CaZnCu4 (Cmmm) / revPBE (remark: doubtful: it includes the strain energy of another functional's geometry) / alloy formation enthalpy from the P6/mmm parent compounds CaZn5 and CaCu5: -23.99 meV atom⁻¹